Simulation summary

crystal; symmetry; theory; PDOS(EF) of barium 5d orbitals per eV per atom of Ba; PDOS(EF) of bismuth 6s orbitals per eV per atom of Bi; PDOS(EF) of bismuth 6p orbitals per eV per atom of Bi; PDOS(EF) of oxygen 2p orbitals per eV per atom of O
orthorhombic BaBi2O5; Cmcm; r²SCAN; 0.007; 0.054; 0.011; 0.057